Simulation summary

1. Ba2 Bi2 Zn1 (C2/c, No. 15), Sb_{Zn} center, 1 of 6 replaced: DFT-r2SCAN net spin moment of the cell 1 μB, largest spin moment on one atom 0.222 μB
2. Cu2 Ga1 Mn1 Se4 (I-42m, No. 121), Zn_{Ga} center, 1 of 4 replaced: DFT-HSE06 net spin moment of the cell 15 μB, largest spin moment on one atom 4.279 μB
3. Nb1 O6 Sc1 Sr2 (C2/m, No. 12), N_{O} center (5-fold site), 1 of 24 replaced: DFT-r2SCAN net spin moment of the cell 1 μB, largest spin moment on one atom 0.666 μB
4. RbLiCrO4 (P63), Zn substituting for Li, 1 in 6: DFT-PBEsol net spin moment of the cell 1 μB, largest spin moment on one atom 0.190 μB
5. K3 Si1 Te3 (C2/m, No. 12), B_{Si} center, 1 of 4 replaced: DFT-r2SCAN net spin moment of the cell 1 μB, largest spin moment on one atom 0.176 μB
6. β′-molybdic oxide, Ru_{Mo} center (site 2 of 2), 1 of 8 replaced: DFT-PBEsol (remark: doubtful: the moment doesn't fit the electron count, so bands are partly filled on this k-mesh) net spin moment of the cell 1.333 μB, largest spin moment on one atom 0.489 μB
7. CrPO4F (C2/c), neutral P interstitial, 28-atom cell: DFT-r2SCAN net spin moment of the cell 13 μB, largest spin moment on one atom 3.294 μB
8. Au2 Nb1 (P6/mmm, No. 191), Co_{Nb} center, 1 of 9 replaced: HSE12s (remark: doubtful) net spin moment of the cell 2.403 μB
9. Na1 O1 Tl1 (Pmmn, No. 59), Mn_{Tl} center, 1 of 8 replaced: DFT (LDA) (remark: doubtful: the moment doesn't fit the electron count, so bands are partly filled on this k-mesh) net spin moment of the cell 4.686 μB, largest spin moment on one atom 4.447 μB
10. As2 Au3 Cs1 Rb2 (R-3m, No. 166), V_{As}[0] center, periodic cell with 32 atoms: DFT-PBEsol (remark: doubtful) net spin moment of the cell 0.250 μB, largest spin moment on one atom 0.014 μB
11. Cr1 Fe1 Ge1 Ru1 (R3m, No. 160), Ga_{Ge} center, 1 of 8 replaced: DFT-r2SCAN (remark: doubtful) net spin moment of the cell 0.317 μB, largest spin moment on one atom 2.304 μB
12. MgCeNi4 (F-43m), Ca substituting for Mg, 1 in 8: DFT-r2SCAN (remark: doubtful: the moment doesn't fit the electron count, so bands are partly filled on this k-mesh) net spin moment of the cell 0.690 μB, largest spin moment on one atom 0.159 μB